{"compound": "zinc molybdate", "space_group": "#15", "system": "freestanding sheet, 2 ML", "method": "rVV10", "energy of cleavage [J/m^2]": 0.45}